Computed values

C3 Hf2 V1 (#139), (110) surface, slab thickness = 4.5 Å; r2SCAN+SOC; work function 3.18 eV
Ag1 Au3 Sr2 (#8), (010) surface, slab thickness = 7.1 Å; r²SCAN; work function 3.44 eV
Li2UN2 (P-3m1), (11-20) surface, 6.9 Å film; GGA-PBEsol; work function 2.46 eV
Co1 Cu5 Y6 (#71), (001) surface, slab thickness = 21.6 Å; HSE12; work function 3.20 eV
TaNbW4 (P-3m1), (11-20) surface, 4.5 Å film; HSE; work function 4.66 eV
MoNiB2, (001) film, about 13 Å thick (on the ordered crystal's own axes); HSE; work function 4.64 eV
As2 Cr1 (#12), (100) surface, slab thickness = 3.8 Å; r²SCAN (remark: doubtful); work function 4.79 eV
Sb1 Te1 Ti1 (#71), (100) surface, slab thickness = 11.1 Å; r2SCAN+SOC; work function 4.38 eV
Fe2 Ir1 (#12), (110) surface, slab thickness = 5.3 Å; DFT-LDA; work function 4.42 eV
Mn1 Pd4 (#87), (110) surface, slab thickness = 12.9 Å; GGA-PBEsol (remark: not the ground state); work function 4.83 eV
Bi1 In3 Te4 (#139), (100) surface, slab thickness = 9.4 Å; HISS; work function 4.48 eV
Mg1 Pd1 Sr1, thin (100)-oriented layer, thickness ≈ 8 Å; HISS; work function 3.59 eV
MnAu8Cu2, (110) film, about 8 Å thick (on the ordered crystal's own axes); r²SCAN; work function 4.82 eV
Ag1 Ba1 Pd1 Zn1, thin (11-20)-oriented layer, ~9 Å thick, outermost Ag replaced by Mg; mBEEF; work function 3.11 eV
Al5 Nb1 Ni2 (#139), (100) surface, slab thickness = 5.9 Å; HISS; work function 4.57 eV
RuCuAl4 (P4/nbm), (100) surface, 11.9 Å film; v2-sregTM; work function 4.34 eV